Computed values

[r2SCAN+rVV10//rev-vdW-DF2] the reaction MoO2Cl2* + AlH2* → AlH2Cl* + MoO2Cl* on Mo(110) (remark: the same calculation in rev-vdW-DF2 missed its lab check; close to its periodic image, so may depend on the cell's size; only an estimate, as no saddle converged): activation barrier from the separately adsorbed reactants = 0.59 eV
[r2SCAN+rVV10//rev-vdW-DF2] the reaction cyclo[CCH2CH2CHCCHCH2CH]* + O* → cyclo[CCCH2CH2CCHCH2CH]* + OH* on Ir(111) (remark: the same calculation in rev-vdW-DF2 missed its lab check): activation barrier from the separately adsorbed reactants = 1.33 eV
[rev-vdW-DF2] reaction Ru(chd)(CO)3* + O* → Ru(CO)3* + cyclo[CH(O)CH2CH2CHCHCH]* on Ru(10-15), chd: 1,3-cyclohexadiene (remark: this method missed its lab check; the barrier may be far too high, as the path may not begin at the reactant's lowest pose; only an estimate, as no saddle converged): activation barrier from the separately adsorbed reactants = 2.64 eV
[RPBE//rev-vdW-DF2] the reaction Rh(CH2CHCH2)3* + O* → Rh(CH2CHCH2)2(CH2CHCH)* + OH* on Rh(111) (remark: a lower path, on which other bonds change too, may exist): activation barrier from the separately adsorbed reactants = 0.97 eV